Simulation summary

LaAuAs [P63/mmc] | TM | near-Fermi-level density of states (DOS, window half-width ≈ 0.2 eV) 0.867 states/eV per atom